Calculated properties

formula & symmetry & system & theory & remark & result \\
\hline
ZnGaInO4 & P2/m & Rh_Ga, Ga and Zn ordered in rows, charge +1, spin 1/2, about Cs symmetry, nucleus: O with 1 Rh at 1.99 Å and 3 In at 2.22 to 2.28 Å, 1.99 Å from the atom with the most spin & r²SCAN on HSE06 geometries & in a test radical the isotropic part was over 25% off the all-electron value & a_iso(¹⁷O) -2.32 MHz; anisotropic part b of the ¹⁷O hyperfine interaction (A∥ = a_iso + 2b) -1.83 MHz \\
methylated a-SiO2 slab modeling SiOCH, bearing 2.8 Si-CH3 groups and 1.4 OH groups per nm² & - & H2O adsorbed on a full inhibitor layer of acetic acid (bound by AcOH + OH* → C2H3O2* + H2O; 0.7 per nm²), 1.45 nm² cell & transition-state theory on optB88-vdW//r²SCAN+rVV10 & r2SCAN+rVV10 missed its lab check on layers' densities and losses; one patch of a glass that a learned potential made; the slab may have a lower form & Arrhenius activation energy of molecular desorption at 250 °C 0.42 eV; log10(k_des/s⁻¹) for molecular desorption at 150 °C 10.1; log10(k_des/s⁻¹) for molecular desorption at 250 °C 11.1; log10(k_des/s⁻¹) for molecular desorption at 350 °C 11.7; log10(k_des/s⁻¹) for molecular desorption at 450 °C 12.2 \\
CH4* → CH3* + H* on Ru(0001) at a CH3 precoverage of 6.9 nm⁻² & - & 1.02 nm² cell & RPBE//rev-vdW-DF2 & the reactant is unbound in this method, so this means little & forward barrier E_a,fwd, referenced to the adsorbed reactant 1.21 eV \\
octafluorocyclobutane adsorbed on hydroxylated monoclinic HfO2(-111), with 2.3 terminal OH, 2.3 bridging OH and 2.3 H2O per nm² & - & coverage 0.76 per nm², intact & RPBE-D3//r²SCAN+rVV10 & not checked against measurements & ΔE_ads (negative means binding) -0.21 eV \\
otherwise H-covered Si(001)-2×1 with rebonded SB steps & - & reaction PH2* + H* → PH* + H2(g) (elimination from an adsorbed fragment; the group's H leaves with the other site's H) at two neighbouring rebonded atoms at a step's foot (Si-PH2 and Si-H), 4.73 nm² cell & rev-vdW-DF2//r²SCAN+rVV10 & not checked against measurements & E_rxn to the isolated products, best site sampled 1.29 eV \\
bare Mo(110) slab & - & reaction [C6H5O]* + MoCl5 → Cl* + [C6H5O]MoCl4* at a full inhibitor layer of phenol (bound by phenol → C6H5O* + ½ H2; 2.6 per nm²), 1.54 nm² cell & r²SCAN+rVV10 & - & Mo–O distance between the reacting atoms in the transition state 2.25 Å; shorter forming-or-breaking Mo-Cl distance at the TS 2.54 Å; longer of the two Mo-Cl distances involved in the reaction at the transition state 3.05 Å \\